Computed values

PBEsol gives a (100) slab of monoclinic FePt (C2/m, No. 12) (17.3 Å thick film) a net spin moment of 1.64 Bohr magnetons per atom.